First-principles data

[SevenNet-l3i5 (machine-learned potential)] monoclinic GeSiC in Cm, (010) surface, thickness t = 8.3 Å: surface energy = 0.79 J/m2
[HSE06 hybrid DFT] orthorhombic SnSeTe in Pnma, (001) surface, thickness t = 8.8 Å (remark: doubtful: it includes the strain energy of another functional's geometry): surface energy = 0.11 J/m2
[PET-MAD-S 1.6 (machine-learned potential)] monoclinic Ba2ThAg2Se5 in C2/m, (100) surface, thickness t = 12.7 Å: surface energy = 0.48 J/m2
[MEAM (force field)] VNi8 in I4/mmm, (101) surface, 9.4 Å film: surface energy = 2.15 J/m2
[r²SCAN+SOC] Zr2MoB6 in P6/mmm, (10-10) surface, 4.6 Å film (remark: doubtful: it includes the strain energy of another functional's geometry): surface energy = 2.79 J/m2
[r²SCAN+rVV10] trigonal CoCuSnBi in P3m1, (11-20) surface, thickness t = 8.1 Å: surface energy = 1.27 J/m2
[HSE06 hybrid DFT] monoclinic Sc2Cu2Zn3 in C2/m, (100) surface, thickness t = 8.3 Å (remark: doubtful: it includes the strain energy of another functional's geometry): surface energy = 1.39 J/m2
[r2SCAN meta-GGA] cubic Ba2P in Fd-3m, (001) surface, thickness t = 16.4 Å: surface energy = 0.33 J/m2